Simulation summary

Within PBE+D3(BJ), a neutral vacant Ti site in TiSSe (P3m1) (27-atom cell, from the pure elements) is found to have a ΔEf of 6.0 eV.

Within RPBE, a neutral vacant Zn site in MgZnO2 (R-3m) (under -3% of biaxial strain in the (0001) plane ({111} on the underlying cubic axes), 28-atom cell, from the pure elements) (remark: doubtful: it includes the strain energy of another functional's geometry) is found to have a ΔEf of 4.1 eV.

A neutral Ag-on-Ga antisite defect in Ag2InGaS4 (I-4) (32-atom cell, from the pure elements) was studied in PBE, where its ΔEf equals 2.8 eV.

Within PBEsol, a neutral vacant Ge site (next to 1 Ge and 3 Si) in Ge2Si (P3m1) (24-atom cell, Ge-rich) (remark: doubtful: it includes the strain energy of another functional's geometry) is found to have a ΔEf of 2.5 eV.

Within PBEsol, a neutral vacant Pb site in Sn2PbSeTe2 (P3m1) (24-atom cell, from the pure elements) is found to have a ΔEf of 1.2 eV.

Within MACE-MPA-0+D3(BJ) (machine-learned potential), a neutral Sb-on-As antisite defect (site 2 of 2) in Ga4PAs2Sb (Pmm2) (32-atom cell, from the pure elements) is found to have a ΔEf of 0.6 eV.

A neutral Si vacancy (site 12 of 15) in GeSi15 (P3m1) (48-atom cell, Ge-rich) was studied in MACE-MPA-0 (machine-learned potential), where its ΔEf equals 2.2 eV.

Within RPBE, a neutral Ge interstitial in Mg2GeSiO6 (R3) (40-atom cell, from the pure elements) (remark: doubtful: it includes the strain energy of another functional's geometry) is found to have a ΔEf of 8.4 eV.

Within PBE+D4, a neutral O vacancy (next to 3 Ga) in In2GaAlO4 (P-3m1) (32-atom cell, from the pure elements) (remark: doubtful: it includes the strain energy of another functional's geometry) is found to have a ΔEf of 4.5 eV.

Within rVV10, a neutral vacant W site in 2H-tungsten diselenide (24-atom cell, W-rich) is found to have a ΔEf of 4.1 eV.

Within PBE, a neutral As vacancy (site 3 of 3) in Al5P2As3 (R3m) (40-atom cell, from the pure elements) (remark: doubtful: it includes the strain energy of another functional's geometry) is found to have a ΔEf of 3.6 eV.

Within PBEsol, a neutral O vacancy in magnesite (MgCO3) (R-3c) (30-atom cell, from the pure elements) is found to have a ΔEf of 5.2 eV.

Within SevenNet-l3i5 (machine-learned potential), a neutral vacant S site in HfZrS2Se2 (P-3m1) (24-atom cell, from the pure elements) (remark: doubtful: it includes the strain energy of another functional's geometry) is found to have a ΔEf of 2.9 eV.

A neutral Se-on-S antisite (site 3 of 4) in WSSe (P3m1) (36-atom cell, from the pure elements) was studied in PET-OMat-S+D3(BJ) (machine-learned potential), where its ΔEf equals 0.5 eV.

A neutral O vacancy (next to 3 Al) in Al2InGaO6 (P-3m1) (30-atom cell, from the pure elements) was studied in MACE-MPA-0+D3(BJ) (machine-learned potential), where its ΔEf equals 6.9 eV.

Within LDA, a neutral vacant Si site (site 5 of 8) in GeSi2 (P3m1) (48-atom cell, Ge-rich) is found to have a ΔEf of 3.0 eV.

A neutral vacant O site (site 1 of 6) in Pb3ZrTi2O9 (P4mm) (30-atom cell, from the pure elements) was studied in SevenNet-0 (machine-learned potential), where its ΔEf equals 5.4 eV.

Within PBEsol, a neutral vacant Si site in B20 ruthenium monosilicide (32-atom cell, Si-rich) is found to have a ΔEf of 3.2 eV.

A neutral vacant Li site in KLiAgI3 (Pmm2) (24-atom cell, from the pure elements) was studied in LDA (remark: doubtful), where its ΔEf equals 2.9 eV.

A neutral Sb vacancy (site 1 of 2) in Ga2AsSb (R3m) (32-atom cell, from the pure elements) was studied in PBEsol, where its ΔEf equals 2.3 eV.

A neutral Se-on-Te antisite defect in In2TeSe (R3m) (28-atom cell, from the pure elements) was studied in r2SCAN+D3(BJ), where its ΔEf equals -0.5 eV.

Within PBE, a neutral H interstitial in TiCoNiSi6 (P3m1) (36-atom cell, from the pure elements) is found to have a ΔEf of 0.5 eV.

Within PBEsol, a neutral vacant O site (next to 1 Sb) in Na2LiSbO4 (P-6m2) (under -1% of biaxial strain in the (0001) plane (on the ordered crystal's own axes), 32-atom cell, from the pure elements) is found to have a ΔEf of 1.3 eV.

A neutral vacant Mg site (next to 2 Ge and 10 Mg) in Mg5Ge (R32) (24-atom cell, Mg-rich) was studied in PET-OMat-S (machine-learned potential), where its ΔEf equals 0.6 eV.

A neutral Si-on-Pd antisite defect (11-fold site) in TiPtPd2Si4 (Pm) (32-atom cell, from the pure elements) was studied in LDA, where its ΔEf equals 1.3 eV.

A neutral vacant Ta site in TaWMo (I4mm) (27-atom cell, from the pure elements) was studied in PET-OMat-S (machine-learned potential), where its ΔEf equals 4.6 eV.

A neutral vacant Zn site (next to 3 Se and 1 Te) in Zn3SSeTe (P3m1) (under +0.75% of biaxial strain in the (0001) plane (on the ordered crystal's own axes), 24-atom cell, from the pure elements) was studied in LAK (remark: doubtful: it includes the strain energy of another functional's geometry), where its ΔEf equals 3.1 eV.

Within revPBE, a neutral vacant Si site in Li2Si (R-3m) (24-atom cell, Si-rich) (remark: doubtful: it includes the strain energy of another functional's geometry) is found to have a ΔEf of 1.0 eV.

A neutral vacant As site (next to 4 Al) in GaAl2PAs2 (P3m1) (24-atom cell, from the pure elements) was studied in PBE+D3(BJ) (remark: doubtful: it includes the strain energy of another functional's geometry), where its ΔEf equals 3.9 eV.

Within SevenNet-l3i5 (machine-learned potential), a neutral vacant Cl site in NbS2Cl2 (C2/m) (30-atom cell, from the pure elements) (remark: doubtful: it includes the strain energy of another functional's geometry) is found to have a ΔEf of 1.7 eV.

A neutral Si vacancy in pyrite-type SiP2 (Pa-3) (24-atom cell, P-rich) was studied in PBEsol+D3(BJ) (remark: doubtful: it includes the strain energy of another functional's geometry), where its ΔEf equals 2.8 eV.

A neutral vacant S site in La2O2S (lanthanum oxysulfide) (C2/m) (under +1.2% of biaxial strain in the (10-10) plane, 30-atom cell, from the pure elements) was studied in MACE-MPA-0 (machine-learned potential), where its ΔEf equals 4.6 eV.